(11-20) rhombohedral AlGaP2 surface in R3m, film 9.6 angstroms in thickness by PBE (remark: doubtful: it includes the strain energy of another functional's geometry) → γ_surf 0.85 J m-2
orthorhombic Mo2Ta4SiCN4 in Imm2 by PBE → mean interatomic distance between silicon and its 5 nearest neighbouring atoms 2.430 Å
tetragonal FeNb4Si in P4/mcc, Ga on the Si site, 1-in-4 replacement by PBE → energy of substitution 0.97 eV
monoclinic GaAl3Ag4Se4Te4 in C2 by PET-OMat-S+D3(BJ) (machine-learned potential) → enthalpy of formation -0.37 eV per atom
(10-10) hexagonal ZnS surface, film 9.8 angstroms in thickness by HSE06@PBE → theoretical band-gap energy 3.47 eV; vs lab value: bulk ZnS (2H, P63mc): band gap 3.91 eV (2 K, gap at Gamma)
cubic CsPbCl3 in Pm-3m by rSCAN (remark: doubtful: it includes the strain energy of another functional's geometry) → enthalpy of formation -1.74 eV per atom
orthorhombic SnSiO4 in Cmmm by rVV10 → modulus of rigidity (Hill average) 118.0 GPa, isotropic Young's modulus in the Voigt–Reuss–Hill (VRH) scheme 300.5 GPa
(11-20) trigonal Li2F surface in P-3m1, film 7.2 angstroms in thickness by RPBE (remark: doubtful: it includes the strain energy of another functional's geometry) → γ_surf 0.37 J m-2